DFT results

NiAl3 [C2/m], uniaxial [100] strain of -1%; r2SCAN+rVV10; density of electronic states g(E) within roughly 0.2 eV on either side of the Fermi level: 0.451 states/eV per atom; average Fermi velocity: 6.623 10⁵ m/s
Li2AgSn [F-43m]; DFT-HSE06; softest optical mode frequency at q = 0 (negative if unstable): 121.7 cm^-1
In5Al2P4As3 [R3m]; DFT-r2SCAN; ρ_calc: 4.583 g/cm³; average nearest-neighbor distance: 2.505 angstrom; unit-cell parameter a: 4.147 angstrom; c-axis length: 71.27 angstrom; ⟨d⟩ from the In site to its 4 NNs: 2.571 angstrom
TaVSi2As2 [P4mm]; PBEsol+DMFT; largest long-lived d-shell local moment in the paramagnetic state: 0.083 μ_B; largest instantaneous d-electron local moment: 1.800 μ_B; quasi-particle mass in units of the bare band mass: 1.108
Mo2Ni [I4/mcm], lattice fixed to that of Ta2Ni; PET-OMat-S (machine-learned potential); softest optical mode frequency at q = 0 (negative if unstable): 88.86 cm^-1
SrMg2Zn2 [C2/m]; DFT-PBEsol (remark: without LO-TO splitting); top zone-centre optical mode: 243 cm^-1
MnFeAgAl3 [I4/mmm]; DFT-PBEsol; softest optical mode frequency at q = 0 (negative if unstable): 67.33 cm^-1
Cs2Y2S3Te [P3m1], (0001) biaxial strain, ε = -1.5%; DFT-r2SCAN; strain component in the direction normal to (0001): 0.833 %
Ba2MgS2Br2 [I4/mmm], (100) biaxial strain, ε = +1%; DFT-PBEsol; ε(0): 15
Ba3As2Sb [P-62m]; r2SCAN+D3(BJ); hole conductivity effective mass (directional harmonic mean): 0.684 m0
MgCdZn2TeSe3 [Cm], shear strain of +1.5% between the [010] and [001] directions; DFT-HSE06; theoretical direct band gap: 2.159 eV
PbNb2O6 [C2/m], (001) biaxial strain, ε = +1.5%; DFT-HSE06; theoretical energy band gap: 3.8 eV
Nb11Cu [Immm]; DFT-HSE06; theoretical energy band gap: 0.0 eV
Cs2Be2BrCl5 [Cm]; DFT-PBEsol; Voigt–Reuss–Hill shear modulus: 5.29 GPa; polycrystalline Young's modulus (Hill): 13.70 GPa; maximum zone-centre vibrational frequency of the computational cell: 624.1 cm^-1; mixing energy relative to CsBeCl3 and CsBeBr3 in the C2/m structure: 4.350 meV/atom; Hill-averaged Poisson ratio: 0.295; longitudinal acoustic velocity (polycrystalline average): 2.410 km s⁻¹
Ag3HfF7 [Cm]; DFT-HSE06; enthalpy of formation: -2.4 eV/atom
In4Al3NP6 [R3m], lattice fixed to that of Ga4Al3NP6; DFT-HSE06; theoretical direct band gap: 0.589 eV
ordered Si0.25Ge0.75 [R3m], +3% (0001) biaxial strain, out-of-plane dimension fixed; GFN1-xTB (tight binding); energy difference ΔE with respect to the unstrained lattice: 20.59 meV/atom; mean in-plane stress (negative in compression): 4.204 GPa
LaCo2Ge2 [I4/mmm]; DFT (LDA); density of electronic states g(E) within roughly 0.2 eV on either side of the Fermi level: 0.885 states/eV per atom
Ti2Au2CuZnAl2 [P-4m2]; HSE12; density of electronic states g(E) within roughly 0.2 eV on either side of the Fermi level: 0.335 states/eV per atom
HfRuCoSi [F-43m]; PBEsol+SOC; magnetization M: 0.2 μ_B/atom
NbCoPdSi2 [I-4m2]; PET-OMat-S (machine-learned potential); K0: 183 GPa
CsRbSe [P42/mmc]; DFT-HSE06 (remark: without LO-TO splitting); top zone-centre optical mode: 105 cm^-1
NiCo2Pd [P4mm]; DFT-r2SCAN; average volume per atom: 12 Å^3/atom
PtCo3 [Pm-3m]; DFT-HSE06; theoretical energy band gap: 0.0 eV
Cu3Hg2In3Te8 [P-4]; DFT-PBEsol; enthalpy of formation: -0.2 eV/atom
antiperovskite La3InO [Pm-3m], at 1 GPa; DFT-PBEsol; average volume per atom: 25 Å^3/atom
chalcopyrite CuGaTe2 [I-42d], +3% uniaxial strain along [110], other dimensions held; r2SCAN+SOC; energy difference ΔE with respect to the unstrained lattice: 7.086 meV/atom; σ (uniaxial, tension positive): 2.684 GPa
ScCo3Al4 [Im-3m]; DFT (LDA); enthalpy of formation: -0.3 eV/atom
MgCdHg2SeTe3 [Cm]; DFT-PBEsol; K0: 41 GPa
Al3Au4Sn [Im-3m]; DFT-HSE06; density of electronic states g(E) within roughly 0.2 eV on either side of the Fermi level: 0.369 states/eV per atom
Hf2TiN2 [R-3m], shear strain of +1.12% between the [0001] and [1-100] directions; HSE03+SOC (remark: doubtful: the average over energy may be far from the value at the Fermi level itself, and can even change the other way); density of electronic states g(E) within roughly 0.2 eV on either side of the Fermi level: 0.301 states/eV per atom
MoBr6 [R-3]; sX-LDA; theoretical direct band gap: 0.500 eV